Calculated properties

formula  theory  remark  result
crystal of GeO2 with gallium doping of 10^15 per cm³, thermally annealed at 750 °C following 800 °C growth at anion share 1 under hydrogen at 10^−1 bar  VASP (PBEsol with hybrid band edges)  hydrogen from H2 or its compound with the anion, whichever gives it the lower chemical potential  Fermi energy at 300 K 0.558 eV; acceptor level E_A 0.178 eV; log₁₀ of the charge carried by compensating defects in e per cm³ 14.71; log10 of the solid solubility limit in atoms/cm³ 17.96; supersaturation of the dopant -1.25 eV
ZnO grown at 1300 °C (anion share 1) with Li at a doping level of 10^20.6 cm⁻³  HSE (33% exact exchange) defect energies in mass-action equations  -  Fermi energy at 300 K 0.521 eV; log10 of the solid solubility limit in atoms/cm³ 20.74; supersaturation of the dopant -0.0245 eV
c-GaN with 10^15 cm⁻³ of Mg incorporated during growth (800 °C, anion share 1, 10^−1 bar hydrogen) and a subsequent anneal at 800 °C  Ours   (r²SCAN)  hydrogen from H2 or its compound with the anion, whichever gives it the lower chemical potential  Fermi energy at 300 K 0.297 eV; acceptor level E_A 0.127 eV
AlN grown at 1100 °C (anion share 1) with Mg at a doping level of 10^15.6 cm⁻³  Ours   (r²SCAN)  -  Fermi energy at 300 K 0.295 eV; acceptor level E_A 0.309 eV; supersaturation of the dopant -1.54 eV